crystal & system & theory & remark & result \\
\hline
Br substituting for one Ni atom at a depth of 4.0 Å in Ni/Si-terminated NiSi(111) & axes b < a < c & rev-vdW-DF2 & this method missed its lab check on pure metals; metastable, as a structure with a displaced host atom lies over 1 eV lower & substitution energy (Br taken from gaseous HBr minus ½ H2, Ni returned to ferromagnetic solid Ni) 5.16 eV \\
Sn in place of one W atom 2.2 Å below the W(110) surface & - & rev-vdW-DF2 & this method missed its lab check on pure metals & substitution energy (Sn taken from solid α-Sn, W returned to solid W) 1.96 eV; segregation energy (from the like site 4.4 Å deep, negative if this site is favored) 0.17 eV \\
S_Cu in CuAl$_{2}$(001) (θ phase, Al-terminated, site depth 3.5 Å) & S relaxes off the site & BEEF-vdW on rescaled rev-vdW-DF2 geometries & the same calculation in rev-vdW-DF2 missed its lab check on pure metals; a host atom moved far off its site & substitution energy (S taken from gaseous H2S minus H2, Cu returned to solid Cu) 1.44 eV \\
single As-for-Al substitution in the surface plane of RuAl(110) with mixed Al/Ru termination & - & r2SCAN+rVV10 on rescaled rev-vdW-DF2 geometries & the same calculation in rev-vdW-DF2 missed its lab check on pure metals; the slab may have a lower magnetic state & substitution energy (As taken from gaseous AsH3 minus 3/2 H2, Al returned to solid Al) -1.01 eV; segregation energy (from the like site 4.2 Å deep, negative if this site is favored) -0.95 eV \\
B substituting for one Co atom at a depth of 0.1 Å in Co/Si-terminated CoSi(100) & - & BEEF-vdW on rescaled rev-vdW-DF2 geometries & the same calculation in rev-vdW-DF2 missed its lab check on pure metals; the clean slab may be magnetic & substitution energy (B taken from gaseous BH3 minus 3/2 H2, Co returned to ferromagnetic solid Co) 0.51 eV \\
stepped Ru(10$\bar{1}$5) with one Ru atom at a depth of 3.9 Å replaced by O & O relaxes off the site & r2SCAN+rVV10 on rescaled rev-vdW-DF2 geometries & the same calculation in rev-vdW-DF2 missed its lab check on pure metals & substitution energy (O taken from gaseous H2O minus H2, Ru returned to solid Ru) 3.70 eV \\
single B-for-Al substitution in the surface plane of RhAl(110) with mixed Al/Rh termination & - & r2SCAN+rVV10 on rescaled rev-vdW-DF2 geometries & the same calculation in rev-vdW-DF2 missed its lab check on pure metals & substitution energy (B taken from gaseous BH3 minus 3/2 H2, Al returned to solid Al) 1.74 eV; segregation energy (from the like site 4.3 Å deep, negative if this site is favored) -0.29 eV \\
Mg substituting for one Al atom at a depth of 4.2 Å in Al/Ni-terminated NiAl(110) & - & RPBE on rescaled rev-vdW-DF2 geometries & the same calculation in rev-vdW-DF2 missed its lab check on pure metals & substitution energy (Mg taken from solid Mg, Al returned to solid Al) 0.88 eV \\
single bromine atom substituted into the aluminum lattice 2.4 Å beneath the (111) face & Br relaxes off the site & r2SCAN+rVV10 on rescaled rev-vdW-DF2 geometries & the same calculation in rev-vdW-DF2 missed its lab check on pure metals; a whole plane shifted sideways, so it may depend on the slab's size & substitution energy (Br taken from gaseous HBr minus ½ H2, Al returned to solid Al) 2.13 eV; segregation energy (from the like site 4.7 Å deep, negative if this site is favored) -0.41 eV \\
single tungsten atom substituted into the palladium lattice 3.9 Å beneath the (100) face & - & BEEF-vdW on rescaled rev-vdW-DF2 geometries & the same calculation in rev-vdW-DF2 missed its lab check on pure metals & substitution energy (W taken from solid W, Pd returned to solid Pd) -1.21 eV \\
amorphous TiSi with one Ti atom replaced by Ta & mean over sites & RPBE on r2SCAN geometries & not checked against measurements; a learned potential made the glass & substitution energy (against bulk Ta and bulk Ti) 0.48 eV \\
single hafnium atom substituted into the copper lattice 3.6 Å beneath the (100) face & - & rev-vdW-DF2 & this method missed its lab check on pure metals & substitution energy (Hf taken from solid Hf, Cu returned to solid Cu) 0.22 eV; segregation energy (from the like site 5.4 Å deep, negative if this site is favored) 0.09 eV \\
Sn on W's site in amorphous W2N & mean over sites & DFT (r2SCAN) & not checked against measurements; a learned potential made the glass & substitution energy (against bulk Sn and bulk W) 0.82 eV \\
Si-terminated hexagonal MoSi$_{2}$(10$\bar{1}$1) with one Mo atom 1.7 Å below the surface replaced by N & N relaxes off the site & rev-vdW-DF2 & this method missed its lab check on pure metals; metastable, as a structure with a displaced host atom lies lower & substitution energy (N taken from gaseous NH3 minus 3/2 H2, Mo returned to solid Mo) 2.51 eV; segregation energy (from the like site 4.6 Å deep, negative if this site is favored) -1.75 eV \\
single zirconium atom substituted into the molybdenum lattice 4.4 Å beneath the (110) face & - & BEEF-vdW on rescaled rev-vdW-DF2 geometries & the same calculation in rev-vdW-DF2 missed its lab check on pure metals & substitution energy (Zr taken from solid Zr, Mo returned to solid Mo) -0.23 eV \\
Al/Sc-terminated Al$_{3}$Sc(111) with one Sc atom 2.6 Å below the surface replaced by Sb & Sb relaxes off the site & BEEF-vdW on rescaled rev-vdW-DF2 geometries & the same calculation in rev-vdW-DF2 missed its lab check on pure metals & substitution energy (Sb taken from gaseous SbH3 minus 3/2 H2, Sc returned to solid Sc) 1.42 eV; segregation energy (from the like site 4.9 Å deep, negative if this site is favored) -1.05 eV \\
single tungsten atom substituted into the iridium lattice 3.8 Å beneath the (100) face & - & RPBE on rescaled rev-vdW-DF2 geometries & the same calculation in rev-vdW-DF2 missed its lab check on pure metals; the real surface reconstructs, unlike this one & substitution energy (W taken from solid W, Ir returned to solid Ir) -0.92 eV \\
Si-terminated TaSi$_{2}$(10$\bar{1}$2) slab with Sn substituted at one Si site 4.2 Å below the surface & - & r2SCAN+rVV10 on rescaled rev-vdW-DF2 geometries & the same calculation in rev-vdW-DF2 missed its lab check on pure metals & substitution energy (Sn taken from solid α-Sn, Si returned to solid Si) 1.73 eV \\
Si-terminated NbSi$_{2}$(10$\bar{1}$2) slab with Ag substituted at one Si site 1.9 Å below the surface & - & r2SCAN+rVV10 on rescaled rev-vdW-DF2 geometries & the same calculation in rev-vdW-DF2 missed its lab check on pure metals & substitution energy (Ag taken from solid Ag, Si returned to solid Si) 2.65 eV; segregation energy (from the like site 4.1 Å deep, negative if this site is favored) 0.04 eV \\
Si-terminated tetragonal WSi$_{2}$(112) with one W atom 3.1 Å below the surface replaced by Ni & - & BEEF-vdW on rescaled rev-vdW-DF2 geometries & the same calculation in rev-vdW-DF2 missed its lab check on pure metals & substitution energy (Ni taken from ferromagnetic solid Ni, W returned to solid W) 0.84 eV; segregation energy (from the like site 5.1 Å deep, negative if this site is favored) -0.52 eV \\
Si-terminated IrSi(011) slab with Ge substituted at one Si site 1.5 Å below the surface & axes b < a < c & BEEF-vdW on rescaled rev-vdW-DF2 geometries & the same calculation in rev-vdW-DF2 missed its lab check on pure metals & substitution energy (Ge taken from solid Ge, Si returned to solid Si) 0.85 eV; segregation energy (from the like site 4.5 Å deep, negative if this site is favored) -0.05 eV \\
W substituting for one Ti atom 4.6 Å beneath the Si/Ti-terminated (131) surface of C54 TiSi$_{2}$ & axes a < b < c & r2SCAN+rVV10 on rescaled rev-vdW-DF2 geometries & the same calculation in rev-vdW-DF2 missed its lab check on pure metals & substitution energy (W taken from solid W, Ti returned to solid Ti) 0.61 eV \\
γ-TiAl(110) slab with one C-for-Al substitution in the top atomic layer of its Al-terminated surface & indices of the four-atom cell, C relaxes off the site & RPBE on rescaled rev-vdW-DF2 geometries & the same calculation in rev-vdW-DF2 missed its lab check on pure metals & substitution energy (C taken from gaseous CH4 minus 2 H2, Al returned to solid Al) 2.65 eV; segregation energy (from the like site 5.5 Å deep, negative if this site is favored) -0.73 eV \\
As substituting for one Co atom at a depth of 1.9 Å in Co/Si-terminated CoSi$_{2}$(110) & - & RPBE on rescaled rev-vdW-DF2 geometries & the same calculation in rev-vdW-DF2 missed its lab check on pure metals; metastable, as a structure with a displaced host atom lies lower & substitution energy (As taken from gaseous AsH3 minus 3/2 H2, Co returned to ferromagnetic solid Co) 1.87 eV; segregation energy (from the like site 3.8 Å deep, negative if this site is favored) -0.10 eV \\